Simulation summary

N12-SX predicts that Pb₄SnSSe₄ in I4/m has a calculated smallest direct gap of 0.673 eV.

AM05 gives the ScIn₂N₃ (112̄0) surface in P3m1 (5.2 Å thick layer) a calculated smallest direct gap of 0.738 eV.

GW (G₀W₀@PBEsol) gives a (001) slab of calcium fluorotitanate (CaTiF₆) in Fm3̄m (4.1 Å thick layer) a calculated smallest direct gap of 10.52 eV.

HSE predicts that the AgInTiS₃ (010) surface in Cmcm (15.1 Å thick layer) has a calculated smallest direct gap of 0.402 eV.